Calculated properties

| compound | system | functional | remark | result |
|---|---|---|---|---|
| perovskite SrTiO3 with 1 Ti vacancy and 2 O vacancies in 8 formula units | lowest arrangement found, stress-free, space group P1, pseudocubic axes a ≤ b ≤ c | PBEsol on r²SCAN+rVV10 geometries | not checked against measurements | mean Born effective charge of Sr along a 2.56 e; mean Born effective charge of Sr along b 2.56 e; mean Born effective charge of Sr along c 2.42 e; mean Born effective charge of Ti along a 6.06 e; mean Born effective charge of Ti along b 6.04 e; mean Born effective charge of Ti along c 6.07 e |
| hydrolysis of the Ge–H bond in the germanium cluster model GeH2(GeH3)–H in aqueous solution | 3 further explicit waters, in pure water, direct path with no adduct | LC-ωPBE-D3(BJ)/SMD//B3LYP-D4 | this method missed its lab check; the change with temperature is unreliable; ωB97M-V's barriers for Ge and SiGe are far above those from measured etch rates | log10 of the Eyring rate per bond in s⁻¹ (80 °C, in pure water) -16.6; log10 of the Eyring rate per bond in s⁻¹ (160 °C, in pure water) -12.7 |